Calculated properties

α-cristobalite SiO2(101) with 4.9 single silanols per nm², O atom (in a molecule with no bond to the surface; bonded to H and C; donating an H bond to O) of intact adsorbed HCOOH, coverage 0.61 per nm² / r2SCAN ΔSCF on r2SCAN+rVV10 geometries (remark: its lab check passed, but had no case like this) / core-level O 1s binding energy (from the vacuum level of the adsorbate-free surface, calibrated to one measured line) 539.94 eV / core-level O 1s binding-energy shift (relative to the substrate's own line) 1.97 eV / initial-state part of the O 1s shift (relative to the substrate's own line) 1.42 eV / final-state (screening) part of the O 1s shift (relative to the substrate's own line) 0.55 eV
oxygen interstitial (O_i) in a-InGaZnO4 quenched at a rate of 3 K/ps, at a site where it rests at charge 0 as a peroxide ion, with O bonded to Ga at 2.04 Å, Zn at 2.13 Å, In at 2.27 Å, and O bonded to In at 2.16 Å, In at 2.20 Å / HSE06 (relaxed in HSE06) (remark: a learned potential made the glass; not checked against measurements, and a related check on crystals missed; one site in one model) / transition level below conduction band (-1/-2) 1.36 eV / transition level above valence band (-1/-2) 1.21 eV